First-principles data

GGA-PBE predicts that orthorhombic zinc germanium nitride (+1% (001) biaxial strain) has a maximum first-shell bond length around nitrogen of 2.084 Å and a strain along the (001) plane normal of -0.478 %.

GGA-PBE gives S4 Si1 Sn1 in Fmm2 an average volume per atom of 29.8 Å^3/atom.

GGA-PBEsol predicts that Co6 Mo1 Ta1 in P4/mmm (at 2.5 GPa) has a relative volume change of -0.860 %.

PET-OMAD-S (machine-learned potential) predicts that Zn2MgBr6 in P-3m1 (remark: without LO-TO splitting) has a highest-frequency Γ mode without LO–TO splitting of 433 1/cm.

MACE-MPA-0+D3(BJ) (machine-learned potential) predicts that Lu2Si2O7 in P21/m has a formation energy of -3.49 eV atom⁻¹.

r²SCAN gives Nb3 O8 Ti1 in Immm (at 4 GPa) a maximum first-shell bond length around niobium of 2.160 Å and a relative volume change of -1.533 %.

CHGNet 0.3.0+D3(BJ) (machine-learned potential) predicts that AgBiS2 in R-3m (+3.6% uniaxial strain along [11-20]) (remark: without LO-TO splitting) has a highest-frequency Γ mode without LO–TO splitting of 190 1/cm.

WC predicts that a free-standing 2D crystal of Nb2 Pd1 S3 Se3 (remark: doubtful) has a vacuum work function of 5.48 eV.

revPBE gives a free-standing 2D crystal of Re1 Te4 W1 a N(E) within ~0.2 eV of EF of 0.336 states/eV per atom.

PBE+D3(BJ) gives a sheet of CdInAlS4 an electron band mass of 0.22 m_0.

PET-OMAD-S+D3(BJ) (machine-learned potential) gives Cd1 Hg2 Se1 Te2 in P3m1 (sheared by +1.8% between the [1-100] and [11-20] axes) a lowest Γ-point phonon frequency excluding acoustic modes (imaginary reported as negative) of 11.94 1/cm.

GGA-PBE gives In3P2As in P3m1 (remark: doubtful: the gap is so narrow that the bands may be crossed or inverted) a calculated band gap Eg of 0.08 eV.

GGA-PBE predicts that Co5 Rh2 Ru2 Ta3 in Pmm2 (-3% (001) biaxial strain) has a N(E) within ~0.4 eV of EF of 0.974 states/eV per atom and a mean biaxial stress (tension positive) of -12.07 GPa.

Stillinger-Weber (force field) gives Zn2SSe in P-4m2 (+1.2% uniaxial strain along [001]) an E_strain of 0.700 meV per atom and a uniaxial stress σ (positive in tension) of 0.877 GPa.

LDA gives Si4 Ti2 V1 Zr1 in Pmmm (remark: without LO-TO splitting) a highest-frequency Γ mode without LO–TO splitting of 416 1/cm.

r²SCAN gives C8 Ta7 Zr1 in P2/m (at 2.5 GPa) a maximum first-shell bond length around tantalum of 2.248 Å and a relative volume change of -0.761 %.

GGA-PBEsol predicts that Sn2GeSeTe2 in P-3m1 has an average volume per atom of 27.6 Å^3/atom.

r²SCAN gives Si2 W1 Zr1 in Pmmm a N(E) within ~0.2 eV of EF of 0.518 states/eV per atom and a Fermi-surface average of vF of 5.737 10⁵ m/s.

r²SCAN predicts that Hf2 O9 Sr3 Ta1 in P4/mmm has an average volume per atom of 13.6 Å^3/atom.

GGA-PBEsol predicts that manganese telluride (MnTe) in P63/mmc ((11-20) in-plane biaxial strain of +3%, no out-of-plane cell relaxation) has a net magnetic moment μ of 0.00 μB/atom.

Experiment gives Na (Im-3m) a C44 of 4.19 GPa (single crystal, 299 K, adiabatic) and a Poisson's ratio of 0.315 (bcc, 90 K). GGA-PBE gives sodium (Na) in Im-3m a stiffness matrix element C44 of 6.12 GPa and a Poisson's ratio (Hill) of 0.344.

GGA-PBEsol gives RbAu4Tl6 in P-6m2 (remark: doubtful) a N(E) within ~0.4 eV of EF of 0.359 states/eV per atom.

r²SCAN predicts that Co3 Pt1 Si2 Sn2 in Pm has a mass per unit volume of 9.187 g cm⁻³, an average distance from each atom to its closest neighbor of 2.333 Å, a unit cell dimension a of 5.478 Å, a unit-cell edge length b of 3.485 Å, a c of 6.304 Å and an angle between the a and c axes of the conventional cell of 92.06 °.

r2SCAN+D4 gives Ba1 Cl2 F2 Sr1 in Imma (+1% axial strain along [010] at fixed cross-section) a reciprocal of the direction-averaged inverse hole effective mass of 1.633 m_0.